formula; case; method; remark; result
a-Si3N4 surface (4.3 NH2 nm⁻², 4.3 NH nm⁻²); "band of the antisymmetric N-H stretch of NH2 bonded to Si (the lower in wavenumber of 2 such; one mode per cell) at the reacting site before the step N-H* + SiMe3(NMe2) → N-SiMe3* + HNMe2, simulation cell of 1.2 nm²"; PBEsol; "such values missed their lab check in r2SCAN+rVV10; one small patch, and a learned potential made the glass"; ν̃_harm 3478 cm-1
melt-quenched amorphous InGaZnO4 (quench rate 3 K/ps); "Zn atom (bonded to 5 O; 3.30 Å from the defect) at interstitial H (charge -1; as a hydroxyl; nearest metals Ga at 2.4 Å, Ga at 2.4 Å, Zn at 2.6 Å, Ga at 3.2 Å and Ga at 3.3 Å)"; LAK on r2SCAN geometries; "such values missed their lab check; a learned potential made the glass; it may ionize in a larger cell; metals trap two of the electrons, and in HSE06 such forms are almost never as stable as charge +1"; ⁶⁷Zn quadrupolar coupling constant C_Q 13.7 MHz